1. HgAl2Se2Te2 [C2]: HSE06 calculated bandgap 1.93 eV
2. SrEuIr4Ge4 [Cmmm]: HISS mean atomic volume 18.5 Å^3/atom
3. HfV4W [F-43m]: MACE-MPA-0 (machine-learned potential) longitudinal sound speed in the polycrystalline material 5.418 km/s, transverse acoustic velocity vT in polycrystalline form 2.655 km/s, Debye temperature from elastic constants 358.2 K
4. HfSSe [C2/m]: rVV10 E_form -1.47 eV/atom